Calculated properties

palladium gold telluride (Pd5Au2Te) in C2/m, Ag dopant on a Pd site (Ag_Pd) (next to 8 Pd and 4 Te), 1 in 20 by GGA-PBEsol → average DOS within approximately ±0.4 eV of the Fermi level 0.600 states/eV per atom
Zr4Ti4Cu3Ag in I4mm by GGA-PBEsol → average DOS within approximately ±0.4 eV of the Fermi level 0.920 states/eV per atom, shear modulus (VRH average) 40.98 GPa, VRH Young's modulus 110.4 GPa, maximum phonon frequency at Γ (simulation cell) 284.8 cm⁻¹, Hill-averaged Poisson ratio 0.347, speed of sound (longitudinal, polycrystalline) 5.051 km s⁻¹
Co3Ni2Cu5 in P3m1 by OFR2 → average DOS within approximately ±0.4 eV of the Fermi level 0.715 states/eV per atom, spin polarization ratio near the Fermi energy -52.34 %, maximum atom-resolved spin moment 1.760 μB
Y8C3NS4 in R-3m by GGA-PBEsol → average DOS within approximately ±0.4 eV of the Fermi level 0.145 states/eV per atom
NiO in Fm-3m, Zn substituting for Ni, 1 in 16 by r²SCAN (remark: not the ground state; doubtful: two programs disagree under PBEsol) → average DOS within approximately ±0.4 eV of the Fermi level 0.016 states/eV per atom, net μ_spin per cell 30 μB, maximum atom-resolved spin moment 1.695 μB
intermetallic LaNi2In in Pmma by r²SCAN+SOC → average DOS within approximately ±0.4 eV of the Fermi level 0.647 states/eV per atom
iron platinum palladium silicide (Fe2PtPdSi2) in P4mm, Mn dopant on a Fe site (Mn_Fe), 1 in 8 by GGA-PBEsol → average DOS within approximately ±0.4 eV of the Fermi level 0.655 states/eV per atom, spin polarization ratio near the Fermi energy -57.07 %, net μ_spin per cell 14.35 μB, maximum atom-resolved spin moment 2.367 μB
HfZr3CN3 in P4mm, neutral Zr-on-Hf antisite, 32-atom cell by HSE → average DOS within approximately ±0.4 eV of the Fermi level 0.247 states/eV per atom
A15 Nb3Sn in Pm-3n, Sb dopant on a Nb site (Sb_Nb), 1 in 24 by OFR2 → average DOS within approximately ±0.4 eV of the Fermi level 0.924 states/eV per atom
intermetallic Au2Bi3 in P63/mmc by HSE → average DOS within approximately ±0.4 eV of the Fermi level 0.334 states/eV per atom
yttrium zirconium nitride (YZr2N3) in I4/mmm by HSE → average DOS within approximately ±0.4 eV of the Fermi level 0.217 states/eV per atom
TiMoS2Se2 in P3m1 by r²SCAN → average DOS within approximately ±0.4 eV of the Fermi level 0.262 states/eV per atom
LaCo2BP in I4mm, K substituting for La, 1 in 5 by GGA-PBEsol → average DOS within approximately ±0.4 eV of the Fermi level 0.573 states/eV per atom
Y2Ni4CuAs3 in P-4m2, neutral Ni vacancy (site 2 of 3), 30-atom cell by HSE → average DOS within approximately ±0.4 eV of the Fermi level 0.327 states/eV per atom
MgNiSi in I4/mmm by HSE12s → average DOS within approximately ±0.4 eV of the Fermi level 0.305 states/eV per atom
Y4CS3 in I4/mmm, Cl dopant on a S site (Cl_S) (site 1 of 2), 1 in 12 by HISS → average DOS within approximately ±0.4 eV of the Fermi level 0.261 states/eV per atom